1. Ge13SiC2 (P1), lead atom occupying a germanium lattice site (site 2 of 13), site fraction 1/26: HSE theoretical gap between filled and empty levels 0.043 eV
2. Sr2FeAs2O6 (C2/m), neutral native oxygen interstitial, supercell of 33 atoms: HSE theoretical gap between filled and empty levels 2.842 eV, net spin moment of the cell 12 μB, largest spin moment on one atom 3.549 μB
3. PbCdSn2Te4 (P2/m), gallium atom occupying a lead lattice site, site fraction 1/4: rMS-RPBEl theoretical gap between filled and empty levels 0.000 eV
4. CsPdCl3 (Ibam), gold atom occupying a palladium lattice site, site fraction 1/8: r²SCAN theoretical gap between filled and empty levels 0.836 eV
5. In4Ga3AlP8 (Pm), neutral vacant gallium site (site 2 of 3), supercell of 32 atoms: GGA-PBEsol theoretical gap between filled and empty levels 0.000 eV
6. Al2O3 (P21/c), P substituting for O (site 1 of 3), 4.17% P: HISS theoretical gap between filled and empty levels 2.042 eV, net spin moment of the cell 1 μB, largest spin moment on one atom 0.438 μB
7. orthorhombic vanadia (Pmmn), manganese atom occupying a vanadium lattice site, site fraction 1/8: HSE theoretical gap between filled and empty levels 2.820 eV, net spin moment of the cell 2 μB, largest spin moment on one atom 1.975 μB
8. zincblende SiGe, sulfur atom occupying a germanium lattice site, site fraction 1/27: GGA-PBEsol theoretical gap between filled and empty levels 0.000 eV
9. Ta7NbC4 (P3m1): r2SCAN+SOC theoretical gap between filled and empty levels 0.000 eV
10. Ga8P7As (R3), neutral vacant gallium site (site 4 of 4), supercell of 32 atoms: DFT-LDA theoretical gap between filled and empty levels 0.000 eV
11. KAgRuCl6 (P312), neutral helium interstitial, supercell of 27 atoms: r²SCAN theoretical gap between filled and empty levels 0.000 eV
12. Rb2Ag2HfS4 (C222), strontium atom occupying a rubidium lattice site, site fraction 1/8: HISS theoretical gap between filled and empty levels 0.000 eV